MoSi3C4 (P3m1), V_C^× (site 1 of 4), 32-site supercell, all Δμ = 0 relative to the elemental phases; LDA (remark: doubtful: it includes the strain energy of another functional's geometry); E_form 0.9 eV
RuGeS (Pmn21), neutral Ge vacancy, 24-atom cell, from the pure elements; r2SCAN; E_form 3.2 eV
WNbTaSe4S2, V_S^× (next to 2 Ta and 1 W) in a sheet, 27-site supercell, all Δμ = 0 relative to the elemental phases; PET-OMat-S (machine-learned potential); E_form 3.1 eV
TiGeCSi (P3m1), V_C^×, 36-site supercell, all Δμ = 0 relative to the elemental phases; PET-MAD-S 1.6 (machine-learned potential); E_form 0.3 eV
Ir2WNbO8 (Cmmm), W_Ir^×, 24-site supercell, all Δμ = 0 relative to the elemental phases; r2SCAN (remark: doubtful: it includes the strain energy of another functional's geometry); E_form -2.4 eV
zinc-blende CdS, V_S^×, Cd-rich limit, 32-atom supercell; MACE-MPA-0+D3(BJ) (machine-learned potential); E_form 1.4 eV
SiC (Imm2), C_i^×, -3% biaxial (110) strain, 32-atom supercell, C-rich conditions; RPBE (remark: doubtful: it includes the strain energy of another functional's geometry); E_form 7.6 eV
HfZr3O8 (Amm2), neutral Zr vacancy (site 2 of 2), 24-atom cell, from the pure elements; LDA (remark: doubtful: it includes the strain energy of another functional's geometry); E_form 17.5 eV
ordered W0.5Mo0.5N (P3m1), V_N^× (site 3 of 4), 32-site supercell, all Δμ = 0 relative to the elemental phases; PBEsol (remark: doubtful: it includes the strain energy of another functional's geometry); E_form 2.2 eV
ordered In0.875Al0.125As0.75Sb0.25 (Pm), V_In^× (site 1 of 7), 32-site supercell, all Δμ = 0 relative to the elemental phases; LDA (remark: doubtful: it includes the strain energy of another functional's geometry); E_form 3.4 eV
TiHfN (Cmmm), Ti_Hf^×, 24-site supercell, all Δμ = 0 relative to the elemental phases; PET-MAD-S 1.6 (machine-learned potential); E_form 0.0 eV
Ni9Pt2Mn (P2/m), V_Pt^×, 24-site supercell, all Δμ = 0 relative to the elemental phases; SevenNet-l3i5 (machine-learned potential); E_form 1.8 eV